DFT results

Crystal, Space group, Theory, Refractive index n along [100] at λ = 589 nm, "n (E ∥ b, λ = 589 nm)", Index of refraction along c at a wavelength of 589 nm
RbLiMg(BH4)4, Aea2, r2SCAN shifted to the HSE06 gap, 1.56, 1.54, 1.55